Task: estimate the PBEsol result for a sheet of In2Ga4Se3S3 (+3% uniaxial strain along a shortest lattice vector).
Answer: elastic strain energy 5.160 meV/atom and in-plane uniaxial stress (+ tensile, − compressive) 1.857 N/m

Task: estimate the PET-MAD-S 1.6 (machine-learned potential) result for ordered Hf0.25Zr0.75O2 [Amm2] (-4.5% uniaxial deformation along [001], cell otherwise fixed).
Answer: elastic strain energy 24.15 meV/atom and tension-positive uniaxial stress -16.45 GPa

Q: What does PBE give for Al3As2Sb [I-4m2] ((001)-plane biaxial strain: +2%, cell clamped out of plane)?
A: The elastic strain energy is 8.371 meV/atom and the average in-plane normal stress (+ tensile, − compressive) is 2.510 GPa.

Q: What does PBEsol give for Ga6AlAs6Sb [Cm] (+1.6% biaxial strain in the (001) plane)?
A: The elastic strain energy is 4.479 meV/atom and the average in-plane normal stress (+ tensile, − compressive) is 1.881 GPa.

Q: What does PBEsol give for GaAl3N4 [Pm] (+0.75% biaxial strain in the (001) plane)?
A: The elastic strain energy is 1.426 meV/atom and the average in-plane normal stress (+ tensile, − compressive) is 2.949 GPa.

Q: What does MACE-MPA-0 (machine-learned potential) give for Ta3Mo2CrN6 [P3m1] (-0.5% biaxial strain in the (0001) plane)?
A: The elastic strain energy is 1.073 meV/atom and the average in-plane normal stress (+ tensile, − compressive) is -3.364 GPa.

Q: What does AM05 give for tin ditelluride [Fd-3m] (biaxially strained by -1.5% in the (001) plane) (remark: doubtful: it includes the strain energy of another functional's geometry)?
A: The elastic strain energy is 4.574 meV/atom.

Task: estimate the PBE result for m-hafnium oxide (+2.4% uniaxial deformation along [010], cell otherwise fixed) (remark: doubtful).
Answer: elastic strain energy 7.751 meV/atom

Task: estimate the PBE result for Ge2Bi2Te5 [Cm] (+2% biaxial strain in the (100) plane, other dimensions held).
Answer: elastic strain energy 6.350 meV/atom and average in-plane normal stress (+ tensile, − compressive) 1.428 GPa

Task: estimate the PET-OMAD-S+D3(BJ) (machine-learned potential) result for HfZr2TiO8 [Cmm2] ((001)-plane biaxial strain: -4.5%, cell clamped out of plane).
Answer: elastic strain energy 77.14 meV/atom and average in-plane normal stress (+ tensile, − compressive) -25.82 GPa

Task: estimate the MACE-MPA-0 (machine-learned potential) result for Pb3Ge13 [P3m1] (+0.75% shear strain between [1-100] and [0001]).
Answer: elastic strain energy 0.097 meV/atom and τ 0.154 GPa

Q: What does Vashishta (force field) give for 2H-silicon carbide (-1% [0001] uniaxial strain)?
A: The elastic strain energy is 0.936 meV/atom and the tension-positive uniaxial stress is -2.912 GPa.

Q: What does PBE give for Pb4S2SeTe [Cmmm] (+2% [010] uniaxial strain)?
A: The elastic strain energy is 3.979 meV/atom and the tension-positive uniaxial stress is 2.014 GPa.

Q: What does PBE give for AuTe2I [Pmma] (biaxially strained by +2.4% in the (001) plane)?
A: The elastic strain energy is 6.513 meV/atom and the average in-plane normal stress (+ tensile, − compressive) is 1.302 GPa.

Q: What does PBE give for MgCdZnO3 [P3m1] (+0.75% [1-100] uniaxial strain)?
A: The elastic strain energy is 0.280 meV/atom and the tension-positive uniaxial stress is 1.116 GPa.

Q: What does PET-MAD-S 1.6 (machine-learned potential) give for Si2CGe [Pmn21] (biaxially strained by +1.5% in the (001) plane)?
A: The elastic strain energy is 6.211 meV/atom and the average in-plane normal stress (+ tensile, − compressive) is 4.351 GPa.